With PET-OMAD-S+D3(BJ) (machine-learned potential), we obtain for YSc₂Al₂N₅ (Cm) a bulk modulus of 203 GPa.
With r2SCAN meta-GGA, we obtain for Zr₂TiNbGe₂ (P4̄m2) a formation energy of -0.81 eV/atom.
Calculations on CoAsS (Pmn2₁) (applied [010]–[001] shear of +2.4%) with CHGNet 0.3.0 (machine-learned potential) yield an energy relative to the unstrained cell of 0.949 meV/atom and a shear stress of 0.804 GPa.
Calculations on ZrTi₂CuIn₂ (I4/mmm) with r²SCAN+SOC yield a calculated band gap of 0.00 eV.
With WC, we obtain for Mg₂ZnCdSe₄ (Cm) a volume of 26.3 Å³/atom.
Calculations on BaLuCu₂Ge₂ (P3̄m1) with GGA-PBEsol yield a resistivity at 300 K of 44.1 μΩ cm.
Calculations on Ag₃Al₅ (P2/m) with MS-PBEl yield a density of states within about 0.2 eV of the Fermi level of 0.306 states/eV per atom.
With PBE0+SOC, we obtain for Ba3MoO6 (C2/m) (+2% biaxial strain in the (010) plane, other dimensions held) a calculated band gap of 4.01 eV.